{"formula": "θ-Al₂O₃", "case": "complex formed by F at the O position and an interstitial H atom, charge -1, spin 1/2, on the O site with 3 Al at a mean 1.83 Å, about C1 symmetry, nucleus: O with 3 Al at 1.78 to 1.85 Å, 3.37 Å from the atom with the most spin", "xc": "DD-PBE0 on HSE06 geometries", "remark": "this charge is never the stable one", "isotropic ¹⁷O hyperfine constant A_iso [MHz]": -78.2, "anisotropic part b of the ¹⁷O hyperfine interaction (A∥ = a_iso + 2b) [MHz]": -5.22, "electric quadrupole interaction constant eQV_zz/h of O-17 [MHz]": 3.07, "spin-up minus spin-down electron count in the atom's Voronoi cell [electrons]": 0.056}